Computed values

| formula | system | method | remark | ΔΔE_ads vs. clean surface (positive = weaker binding) [eV] |
|---|---|---|---|---|
| H2* on Si-precovered Mo(321), 16.2 Si nm⁻² | 1.11 nm² cell | r2SCAN+rVV10//rev-vdW-DF2 | the same calculation in rev-vdW-DF2 missed its lab check on clean surfaces; it may split as it lands; it binds differently on the clean surface | 0.50 |
| H2 on CO-precovered Ru(0001) (9.8 CO/nm²) | 1.02 nm² cell | r2SCAN+rVV10//rev-vdW-DF2 | the same calculation in rev-vdW-DF2 missed its lab check on clean surfaces; it may split as it lands | 0.20 |